{"compound": "Ba4PSe2Br", "space_group": "P2/m", "method": "r2SCAN+rVV10", "mean atoms-in-molecules (AIM) basin volume for Ba [Å³]": 29.0, "mean atoms-in-molecules (AIM) basin volume for P [Å³]": 45.2, "mean atoms-in-molecules (AIM) basin volume for Se [Å³]": 43.9, "mean atoms-in-molecules (AIM) basin volume for Br [Å³]": 40.3}
{"compound": "strontium calcium zinc nitride SrCa2ZnN", "space_group": "P4/mmm, #123", "method": "r2SCAN+rVV10", "mean atoms-in-molecules (AIM) basin volume for Sr [Å³]": 20.7, "mean atoms-in-molecules (AIM) basin volume for Ca [Å³]": 16.1, "mean atoms-in-molecules (AIM) basin volume for Zn [Å³]": 49.4, "mean atoms-in-molecules (AIM) basin volume for N [Å³]": 21.4}
{"compound": "magnesium antimonide Mg2Sb", "space_group": "C2/m, #12", "method": "r²SCAN", "mean atoms-in-molecules (AIM) basin volume for Mg [Å³]": 8.7, "mean atoms-in-molecules (AIM) basin volume for Sb [Å³]": 54.2}
{"compound": "cadmium zinc selenide Cd4ZnSe5", "space_group": "R3m, #160", "method": "r2SCAN+rVV10", "mean atoms-in-molecules (AIM) basin volume for Cd [Å³]": 21.8, "mean atoms-in-molecules (AIM) basin volume for Zn [Å³]": 15.8, "mean atoms-in-molecules (AIM) basin volume for Se [Å³]": 33.7}
{"compound": "Y4MnZn intermetallic", "space_group": "P-1, #2", "method": "r²SCAN", "mean atoms-in-molecules (AIM) basin volume for Y [Å³]": 23.2, "mean atoms-in-molecules (AIM) basin volume for Mn [Å³]": 31.0, "mean atoms-in-molecules (AIM) basin volume for Zn [Å³]": 36.6}
{"compound": "γ-cuprous bromide", "space_group": "F-43m, #216", "method": "r²SCAN", "mean atoms-in-molecules (AIM) basin volume for Cu [Å³]": 15.6, "mean atoms-in-molecules (AIM) basin volume for Br [Å³]": 29.6}
{"compound": "Y3PdAg2In3 intermetallic", "space_group": "P-62m, #189", "method": "r²SCAN", "mean atoms-in-molecules (AIM) basin volume for Y [Å³]": 16.7, "mean atoms-in-molecules (AIM) basin volume for Pd [Å³]": 23.0, "mean atoms-in-molecules (AIM) basin volume for Ag [Å³]": 27.8, "mean atoms-in-molecules (AIM) basin volume for In [Å³]": 25.2}
{"compound": "Nb12IrGa3", "space_group": "Pmmm", "method": "r²SCAN", "mean atoms-in-molecules (AIM) basin volume for Nb [Å³]": 16.5, "mean atoms-in-molecules (AIM) basin volume for Ir [Å³]": 23.1, "mean atoms-in-molecules (AIM) basin volume for Ga [Å³]": 17.8}
{"compound": "GeO2N", "space_group": "Pm, #6", "method": "r2SCAN+rVV10", "mean atoms-in-molecules (AIM) basin volume for Ge [Å³]": 7.7, "mean atoms-in-molecules (AIM) basin volume for O [Å³]": 16.2, "mean atoms-in-molecules (AIM) basin volume for N [Å³]": 16.3}
{"compound": "Y3Rh2Sn3 intermetallic", "space_group": "P-62m, #189", "method": "r²SCAN", "mean atoms-in-molecules (AIM) basin volume for Y [Å³]": 15.3, "mean atoms-in-molecules (AIM) basin volume for Rh [Å³]": 24.5, "mean atoms-in-molecules (AIM) basin volume for Sn [Å³]": 29.2}
{"compound": "Mg8InGa5 intermetallic", "space_group": "I-4, #82", "method": "r²SCAN", "mean atoms-in-molecules (AIM) basin volume for Mg [Å³]": 7.8, "mean atoms-in-molecules (AIM) basin volume for In [Å³]": 40.3, "mean atoms-in-molecules (AIM) basin volume for Ga [Å³]": 37.8}
{"compound": "RhAuZn2 intermetallic", "space_group": "P4/mmm, #123", "method": "r²SCAN", "mean atoms-in-molecules (AIM) basin volume for Rh [Å³]": 16.7, "mean atoms-in-molecules (AIM) basin volume for Au [Å³]": 18.7, "mean atoms-in-molecules (AIM) basin volume for Zn [Å³]": 10.9}
{"compound": "I4Cl", "space_group": "P1, #1", "method": "r2SCAN+rVV10", "mean atoms-in-molecules (AIM) basin volume for I [Å³]": 41.9, "mean atoms-in-molecules (AIM) basin volume for Cl [Å³]": 33.6}
{"compound": "manganese palladium titanium selenide MnPdTiSe4", "space_group": "Cm, #8", "method": "r²SCAN", "mean atoms-in-molecules (AIM) basin volume for Mn [Å³]": 11.7, "mean atoms-in-molecules (AIM) basin volume for Pd [Å³]": 16.6, "mean atoms-in-molecules (AIM) basin volume for Ti [Å³]": 9.9, "mean atoms-in-molecules (AIM) basin volume for Se [Å³]": 25.8}
{"compound": "Ba3CaTe2O9", "space_group": "P-3m1", "method": "r²SCAN", "mean atoms-in-molecules (AIM) basin volume for Ba [Å³]": 23.4, "mean atoms-in-molecules (AIM) basin volume for Ca [Å³]": 10.9, "mean atoms-in-molecules (AIM) basin volume for Te [Å³]": 10.8, "mean atoms-in-molecules (AIM) basin volume for O [Å³]": 14.2}
{"compound": "In4Se3S2", "space_group": "C2/m, #12", "method": "r2SCAN+rVV10", "mean atoms-in-molecules (AIM) basin volume for In [Å³]": 17.9, "mean atoms-in-molecules (AIM) basin volume for Se [Å³]": 29.6, "mean atoms-in-molecules (AIM) basin volume for S [Å³]": 29.4}
{"compound": "SrZnCoP2O8", "space_group": "P-1, #2", "method": "r2SCAN+U", "mean atoms-in-molecules (AIM) basin volume for Sr [Å³]": 17.1, "mean atoms-in-molecules (AIM) basin volume for Zn [Å³]": 9.7, "mean atoms-in-molecules (AIM) basin volume for Co [Å³]": 9.3, "mean atoms-in-molecules (AIM) basin volume for P [Å³]": 2.8, "mean atoms-in-molecules (AIM) basin volume for O [Å³]": 14.1}
{"compound": "Ca6AuIn2", "space_group": "P42/mnm", "method": "r²SCAN", "mean atoms-in-molecules (AIM) basin volume for Ca [Å³]": 18.2, "mean atoms-in-molecules (AIM) basin volume for Au [Å³]": 38.8, "mean atoms-in-molecules (AIM) basin volume for In [Å³]": 66.2}
{"compound": "HfZr2Zn2 intermetallic", "space_group": "P4/mbm, #127", "method": "r²SCAN", "mean atoms-in-molecules (AIM) basin volume for Hf [Å³]": 21.8, "mean atoms-in-molecules (AIM) basin volume for Zr [Å³]": 17.1, "mean atoms-in-molecules (AIM) basin volume for Zn [Å³]": 20.8}
{"compound": "Hf5Ir3", "space_group": "P6122", "method": "r²SCAN", "mean atoms-in-molecules (AIM) basin volume for Hf [Å³]": 14.8, "mean atoms-in-molecules (AIM) basin volume for Ir [Å³]": 25.9}
{"compound": "TiCs2Se2S", "space_group": "P-1, #2", "method": "r2SCAN+rVV10", "mean atoms-in-molecules (AIM) basin volume for Cs [Å³]": 40.4, "mean atoms-in-molecules (AIM) basin volume for Ti [Å³]": 10.8, "mean atoms-in-molecules (AIM) basin volume for Se [Å³]": 45.9, "mean atoms-in-molecules (AIM) basin volume for S [Å³]": 37.2}
{"compound": "Tutton's salt (NH4)2Mg(SO4)2·6H2O", "method": "r2SCAN+rVV10", "mean atoms-in-molecules (AIM) basin volume for N [Å³]": 16.3, "mean atoms-in-molecules (AIM) basin volume for H [Å³]": 2.0, "mean atoms-in-molecules (AIM) basin volume for Mg [Å³]": 4.6, "mean atoms-in-molecules (AIM) basin volume for S [Å³]": 3.6, "mean atoms-in-molecules (AIM) basin volume for O [Å³]": 17.5}
{"compound": "Fe5Pt6Zn intermetallic", "space_group": "C2/m, #12", "method": "r²SCAN", "mean atoms-in-molecules (AIM) basin volume for Fe [Å³]": 10.0, "mean atoms-in-molecules (AIM) basin volume for Pt [Å³]": 17.9, "mean atoms-in-molecules (AIM) basin volume for Zn [Å³]": 10.1}
{"compound": "FeYb2SbO7", "space_group": "Imma, #74", "method": "r2SCAN+U", "mean atoms-in-molecules (AIM) basin volume for Yb [Å³]": 12.3, "mean atoms-in-molecules (AIM) basin volume for Fe [Å³]": 7.7, "mean atoms-in-molecules (AIM) basin volume for Sb [Å³]": 8.9, "mean atoms-in-molecules (AIM) basin volume for O [Å³]": 12.8}